Computed values

Formula  Symmetry  System  Method  Result
Na2S3Sb2Se  Pm  -  TASK  onset of the high-absorption region (α ≥ 10/μm) 2.793 eV; R at 589 nm 26.51 %; real refractive index (589 nm) 3.122; imaginary part of the refractive index at 589 nm 0.044; real refractive index (193 nm) 1.350; imaginary part of the refractive index at 193 nm 1.903
Hf-Nb-Mo compound HfNb2Mo  P4/mmm  (110) surface, 4.6-Å-thick slab  PBEsol  surface energy per unit area 2.29 J/m2